## bare Mo(110) versus AlN(0001), with NH2 on three in four of the top Al atoms and NH3 on the rest, initial uptake of MoCl5 after the inhibitor 3-hexyne (100 Pa; a layer with a one-molecule gap in each cell wherever it stays), precursor at 10 Pa
transition-state theory on optB88-vdW//r²SCAN+rVV10 (no better than guessing on published processes) results
remark: r2SCAN+rVV10 missed its lab check on sticking probabilities; first steps on ideal surfaces, not a film's selectivity; this approach missed its lab check on selectivity; uptake on AlN may be too low; uptake on Mo(110) may be too high
lg of the substrate-to-substrate uptake rate ratio, Mo(110) divided by AlN, T = 250 °C: 2.9
lg of the substrate-to-substrate uptake rate ratio, Mo(110) divided by AlN, T = 400 °C: 3.4
lg of the substrate-to-substrate uptake rate ratio, Mo(110) divided by AlN, T = 550 °C: 3.6

## non-crystalline In–Ga–Zn oxide with [In]:[Ga]:[Zn] = 3:1:2, O atom (neighbours Ga at 1.88 Å (which has 4 O), Zn at 1.94 Å (4 O), Ga at 2.07 Å (5 O)), quenched structure 4, no defects, broadening of 1 eV, energy axis shifted so the ZnO peak matches experiment
r²SCAN with a full core hole results
remark: such values missed their lab check; a learned potential made the glass
O K-edge absorption onset at a cross section of 0.25 Mb: 532.17 eV
centroid energy of the O K-edge absorption spectrum between 528 and 548 eV: 538.60 eV
X-ray absorption peak energy E_p (O K edge, 1st of 4 peaks): 534.8 eV
energy position of oxygen K-edge XANES peak 2 of 4: 538.4 eV
O K-edge absorption peak energy (3rd of 4 peaks): 543.0 eV
photon energy of the 4th of 4 absorption maxima at the oxygen K edge: 546.0 eV

## the reaction HF* + O* → OH* + F* on Ir(211)
harmonic transition-state theory on optB88-vdW//rev-vdW-DF2 results
remark: the same calculation in rev-vdW-DF2 missed its lab check on barriers
log10 of the forward rate constant in site⁻¹ s⁻¹ at 200 °C and unit coverages: 11.1
log10 of the forward rate constant in site⁻¹ s⁻¹ at 300 °C and unit coverages: 11.1
log10 of the forward rate constant in site⁻¹ s⁻¹ at 400 °C and unit coverages: 11.0
common logarithm of the rate constant of the back reaction in s⁻¹ per site, at 300 °C and unit coverages: 7.6

## Lu1 Si1 (Cmcm), silicon-on-lutetium-site plus lutetium monovacancy pair
DFT (r2SCAN) results
remark: not checked against measurements; its lowest form is 2 × Lu vacancy plus Si interstitial; a lower path may exist
ΔV_m (b axis): 5.6 Å³
attempt frequency for hops along the b axis (Vineyard theory): 20 THz
absolute value of the imaginary vibrational frequency of the transition state for the hop along b: 2.1 THz

## a-InGaZnO₄ model prepared by cooling at 270 K/ps, Ga atom (neighbours O at 1.85, 1.86 and 1.87 Å; H at 1.57 Å; nearest metal Zn at 2.63 Å; 1.57 Å from the defect) at interstitial H (charge -1; as H on metal; nearest metals Ga at 1.6 Å, Ga at 2.0 Å, In at 2.6 Å, Zn at 3.5 Å and Zn at 3.5 Å)
r²SCAN ΔSCF results
remark: not checked against measurements; a learned potential made the glass; usually not the lowest form at this charge; without the cell's charged background, about 0.2 eV higher per unit of positive charge
Ga 2p binding energy relative to the average for gallium in the defect-free film: -0.25 eV

## Mo (Im-3m), free-standing 0.63 nm thick (100) film, 4 atomic layers, with 10.1 H atoms/nm² adsorbed in an ordered layer on the top face
DFT (r2SCAN) results
vertical distance of hydrogen above the slab's uppermost atom: 1.05 angstrom
shortest H–Mo adsorbate–substrate distance: 1.90 angstrom

## rutile GeO2 (P42/mnm), As on Ge's site next to interstitial H, in its lowest form at each charge
DFT (r2SCAN) results
remark: the pair may not be bound; not checked against measurements
trap level E_t − E_v (+2/0): 2.08 eV
pressure dependence of the (+2/0) level above E_V, d(E_T − E_V)/dP: 30 meV/GPa
d[E_C − ε(+2/0)]/dP: 22 meV/GPa

## bare W(110), reaction [C3H7O]* + HfCp(NMe2)3 → NMe2* + [C3H7O]Hf(C5H5)(NMe2)2 (HfCp(NMe2)3 = (cyclopentadienyl)tris(dimethylamido)hafnium) at a full inhibitor layer of isopropanol (bound by iPrOH → C3H7O* + ½ H2; 4.0 per nm²), 1.48 nm² cell, gas at 10 Pa
transition-state theory on rev-vdW-DF2//r²SCAN+rVV10 results
remark: not checked against measurements; a structure isn't fully relaxed; an inhibitor lifts off the surface, over an unknown barrier; an upper limit; from a constrained structure, not a true saddle; the true top may be higher; with estimated vibrations
log10 of the surface reaction rate constant relative to the adsorbed state, k in s⁻¹, T = 250 °C: -14.6

## aqueous oxidation of the Ge-Ge bond of GeH2(GeH3)-GeH3 (a cluster model of germanium) by H2O2 with NH3, extra explicit H2O: 3, etchant: 1 M and preassociated, oxidation: single-step
ωB97M-V/SMD//B3LYP-D4 results
remark: this method missed its lab check
E_elec(RC) rel. to isolated reactants: -30.2 kJ mol⁻¹
E_elec(PC) rel. to isolated reactants: -377.7 kJ mol⁻¹

## a single Ni adatom on one layer of pseudomorphic Ni on Ru(0001)
RPBE results
remark: the same calculation in r2SCAN+rVV10 missed its lab check on metal adatoms; it's partly embedded in the top layer; the added element's arrangement is assumed
adatom adsorption energy, E_ads = E(slab+atom) − E(slab) − E(atom): -3.093 eV

## gas-phase reaction As(NMe2) → As + NMe2
ωB97M(2)//PBE0-D3(BJ) results
remark: not checked against measurements; a ground state's spin is unsure
BDE at 298 K: 221.5 kJ mol⁻¹

## polar orthorhombic (Pca21) Hf0.5Zr0.5O2 with Ca on 3.12% of the cation sites and compensating vacancies on 1.56% of the O sites, (111) film at +3% biaxial strain, one quasi-random Zr16Hf15CaO63 cell, single domain, axis 1 the long one and 3 along the polarization as counted from fluorite
DFT-PBEsol results
remark: not checked against measurements
elastic constant C44: 65 GPa
elastic constant C55: 39 GPa
elastic constant C66: 77 GPa